Simulation summary

- Pt5Pd [Cmmm]: HSE06 hybrid DFT DOS within ~0.2 eV of E_F 1.228 states/eV per atom
- TiCr2 [Fd-3m], +1% uniaxial strain along [111], other dimensions held: DFT-LDA DOS within ~0.2 eV of E_F 0.551 states/eV per atom, strain energy 0.739 meV per atom, tension-positive uniaxial stress 3.271 GPa
- Sn5Si2C [P3m1], at 8 GPa: r2SCAN+SOC DOS within ~0.2 eV of E_F 0.189 states/eV per atom
- tetragonal AlIn2Ti3 [No. 123], with the lattice vectors of Sc3In2Al: HSEsol DOS within ~0.2 eV of E_F 0.581 states/eV per atom
- trigonal ZnMg2Te3 [No. 164]: AM05 DOS within ~0.2 eV of E_F 0.218 states/eV per atom
- rhombohedral SnCrNa2I6 [No. 146]: DFT-LDA DOS within ~0.2 eV of E_F 0.343 states/eV per atom, spin polarisation of the electronic states near the Fermi level 100 %, largest on-site spin moment 3.568 μB
- Ca2Sn3Al [Cm], on the lattice of Ca2Ga3Al: r2SCAN+SOC DOS within ~0.2 eV of E_F 0.423 states/eV per atom
- hexagonal VZr2C [No. 187], with the lattice vectors of Zr2TiC: HSE06 hybrid DFT DOS within ~0.2 eV of E_F 0.646 states/eV per atom
- tetragonal SnCd4S5 [No. 139]: DFT (PBEsol) DOS within ~0.2 eV of E_F 0.141 states/eV per atom, G_Hill 32.46 GPa, E_VRH 85.41 GPa, elastic stiffness constant C11 114.7 GPa, elastic stiffness constant C12 69.44 GPa, elastic stiffness constant C13 47.60 GPa
- tetragonal Sc2SbTe [No. 123]: WC DOS within ~0.2 eV of E_F 0.516 states/eV per atom, Fermi velocity averaged over the Fermi surface 5.180 10⁵ m/s
- monoclinic Bi2Te5 [No. 12]: SOGGA11 DOS within ~0.2 eV of E_F 0.209 states/eV per atom
- trigonal Al2MoNb3C2 [No. 156]: r2SCAN+SOC DOS within ~0.2 eV of E_F 0.366 states/eV per atom
- WPt2SSe5 [P3m1]: HSE06 hybrid DFT DOS within ~0.2 eV of E_F 0.109 states/eV per atom
- hexagonal Sc2SbBi [No. 194], (0001)-plane biaxial strain: +0.5%: r2SCAN meta-GGA DOS within ~0.2 eV of E_F 0.185 states/eV per atom, strain energy 0.428 meV per atom, mean in-plane stress (negative in compression) 0.525 GPa
- orthorhombic Sn3Co2Mn [No. 65], ε_biax = +2% in the (100) plane, all other strains zero: OFR2 DOS within ~0.2 eV of E_F 0.577 states/eV per atom, spin polarisation of the electronic states near the Fermi level 20.74 %, largest on-site spin moment 3.101 μB
- rhombohedral NiCrO3 [No. 148]: PBEsol+SOC DOS within ~0.2 eV of E_F 0.601 states/eV per atom, largest on-site spin moment 1.767 μB, magnitude of the largest atomic orbital magnetic moment 0.125 μB